Computed values

Within binary-encounter-Bethe (BEB) theory on G0W0 levels//ωB97X-D3(BJ), gaseous Pt(MeCp)Me (name: methyl(methylcyclopentadienyl)platinum) (remark: not checked against measurements; a ground state's spin is unsure) is found to have a total electron-impact ionization cross section at 8 eV of 0.122 Å², a total electron-impact ionization cross section at 10 eV of 1.24 Å², a total electron-impact ionization cross section at 12 eV of 2.98 Å², a total electron-impact ionization cross section at 15 eV of 6.19 Å², a total electron-impact ionization cross section at 20 eV of 12.0 Å² and a total electron-impact ionization cross section at 30 eV of 20.0 Å².
Within r2SCAN, OsAl in Pm-3m (remark: not checked against measurements) is found to have a bulk ballistic conductance per area at 300 K (along [111]) of 1.38 ×10¹⁵ S/m².
the aqueous cleavage of the Al-As bond of Al(OH)2(H2O)-AsH2 (a cluster model of AlAs) by acid hydrolysis with H3O⁺ (3 further explicit waters, etchant at 1 mol/L, hydrolysis) was studied in ωB97M-V/SMD//B3LYP-D4 (remark: this method missed its lab check; includes the metal's uptake of water; the metal may hold too few waters), where its Gibbs energy of the reactant complex relative to the separated reactants (25 °C) equals -12.1 kJ/mol, its Gibbs energy of the transition state relative to the separated reactants (Al-As breaks and H transfer, 25 °C) equals 30.4 kJ/mol and its Gibbs energy of the product complex relative to the separated reactants (25 °C) equals -81.5 kJ/mol.
Within DD-PBE0 on HSE06 geometries, the Y-Li pair (Y_Hf–Liᵢ) in m-hafnium dioxide (charge +1, spin 1/2, about C1 symmetry, nucleus: Hf with 7 O at 2.03 to 2.23 Å, 2.23 Å from the atom with the most spin) (remark: a lower, rearranged state exists; the isotropic part lacks core polarization) is found to have an isotropic ¹⁷⁷Hf hyperfine coupling a of -13.6 MHz and an axial ¹⁷⁷Hf hyperfine coupling b (A∥ = a + 2b) of -0.63 MHz.
Within HSE06 on r2SCAN geometries, an O atom (bonded to 1 In, 1 Ga and 2 Zn; 3.74 Å from the defect) at interstitial H (charge +1; as a hydroxyl; nearest metals Ga at 2.5 Å, Ga at 2.5 Å, Ga at 3.3 Å, Zn at 3.4 Å and Ga at 3.5 Å) in amorphous indium gallium zinc oxide with an atomic ratio of In:Ga:Zn = 1:3:2 (remark: such values missed their lab check; a learned potential made the glass; the sign means little, as η is near 1) is found to have a quadrupole coupling C_Q of ¹⁷O of -2.10 MHz.
Within harmonic transition-state theory on RPBE//rev-vdW-DF2, the reaction MoOCl4* → MoOCl3* + Cl* on Mo(110) precovered with 10.7 O per nm² (1.12 nm² cell) (remark: the layer rearranges into a higher form than its reference, and a lower one may exist; an adsorbed state may be short-lived; it may split as it lands; a ligand has nearly left the adsorbed molecule; the layer has a lower arrangement that the search missed; the barrier may be far too high, as the path may not begin at the reactant's lowest pose; a lower path, on which other bonds change too, may exist) is found to have a log10 of the backward rate constant in s⁻¹ (300 °C, per site at unit coverages) of -3.6.
a short-circuited Mo(110)/wurtzite Al₀.₆₇Sc₀.₃₃N(0001)/Mo(110) capacitor (8 cation planes thick, ordered alloy with zigzag chains of the rarer cation, bcc Mo strained to fit the film, abrupt single-domain model, with Al in place of all the outermost cations at its top interface, polarized toward the top interface) was studied in PBEsol with a finer k-mesh on r2SCAN+rVV10 geometries (remark: the same calculation in HSE06 missed its lab check), where its electron barrier (interface that the polarization points away from) equals 0.71 eV, its electron barrier (interface that the polarization points toward) equals 1.08 eV, its hole barrier (interface that the polarization points away from) equals 2.08 eV and its hole barrier (interface that the polarization points toward) equals 1.71 eV.
The band of the rock of CH3 bonded to Si (mixed with the bend of OH bonded to two Al; the highest in wavenumber of 3 such; 3 modes per cell) at the reacting site before the step O-SiMe3* + AlMe3 → O-AlMe2* + SiMe4 (earlier: SiMe3(NMe2) binds at O-H and loses NMe2 as HNMe2) on hydroxyl-terminated α-Al₂O₃(0001) (15.3 μ-OH/nm²) (in-plane cell area of 1.4 nm²) was studied in rev-vdW-DF2 (remark: such values missed their lab check in r2SCAN+rVV10), where its harmonic wavenumber (intensity-weighted mean) equals 820 cm-1.
Within r2SCAN+rVV10, the reaction H2O(g) → OH* + H* (dissociative adsorption) at facing atoms of two dimer rows (bare Si and bare Si) on (001)-oriented silicon with a clean 2×1 surface (in-plane supercell area of 2.36 nm²) (remark: a state with two lone dangling bonds may have a lower, spin-polarized form) is found to have a change in the cell's outward dipole (with the products adsorbed, from the surface before the step) of 0.16 e Å.
Substitutional Br on the N site (Br_N) in BN (boron nitride) in F-43m was studied in r2SCAN, where its distance from the Br atom to its nearest neighbour, B (charge +1) equals 1.88 Å, its displacement of the Br atom from the lattice site (charge +1) equals 0.06 Å, its distance from the Br atom to its nearest neighbour, B (charge 0) equals 1.89 Å, its displacement of the Br atom from the lattice site (charge 0) equals 0.08 Å, its distance from the Br atom to its nearest neighbour, B (charge -1) equals 1.86 Å and its displacement of the Br atom from the lattice site (charge -1) equals 0.05 Å.
In segregated at the Σ5 (210)[001] symmetric tilt grain boundary in fcc Rh (substitutional at the most compressed Rh site, one solute per 0.81 nm²) was studied in r2SCAN (remark: this method missed its lab check), where its segregation energy from a substitutional site in bulk Rh (negative if bound) equals -0.13 eV.
A Ga atom (bonded to 4 O; 3.82 Å from the defect) at an O vacancy holding one H (charge -1; as H on metal; the missing O was bonded to 1 In and 2 Ga; nearest metals Ga at 1.6 Å, In at 1.7 Å, Ga at 2.1 Å, Ga at 3.2 Å and Ga at 3.8 Å) in amorphous InGaO_x (In/Ga = 1/2) was studied in HSE06 on r2SCAN geometries (remark: such values missed their lab check; a learned potential made the glass; metals trap two of the electrons, and in HSE06 such forms are almost never as stable as charge +1), where its quadrupole coupling C_Q of ⁷¹Ga equals -10.2 MHz.